{"formula": "PtAuAg2", "sg": "Pmm2", "xc": "hybrid DFT (HSE06)", "mean density of states in a window of roughly ±0.4 eV centred on EF [states/eV per atom]": 0.265}
{"formula": "Hf3Zr2CN4", "sg": "#107", "case": "P_{C} defect, 1 in every 5 substituted", "xc": "r²SCAN+SOC", "mean density of states in a window of roughly ±0.4 eV centred on EF [states/eV per atom]": 0.271}
{"formula": "Ta3W2", "sg": "#139", "case": "Nb_{W} defect, 1 in every 10 substituted", "xc": "r²SCAN+SOC", "mean density of states in a window of roughly ±0.4 eV centred on EF [states/eV per atom]": 0.944}
{"formula": "Hf9Zr3N5F", "sg": "#8", "case": "middle dopant pair", "xc": "DFT-PBEsol", "mean density of states in a window of roughly ±0.4 eV centred on EF [states/eV per atom]": 0.614}